DFT results

- Si(100)-(2×1):Br with one Br per dimer Si atom, one impact of a neutral 25 eV He atom, normal incidence, aimed 0.1 Å from the highest Si atom, on a line passing 0.77 Å from an Br 2.1 Å above the top and 0.10 Å from an Si at the top, slab at 0 K: r²SCAN molecular dynamics (remark: not checked against measurements; the slab is thin for this impact; one trajectory, not a mean) kinetic energy of the transmitted He 16.89 eV, share of its energy that the transmitted He keeps 67.6 %, exit angle of the transmitted He (from the normal) 37 degrees, scattering angle of the transmitted He (from its incident direction) 37 degrees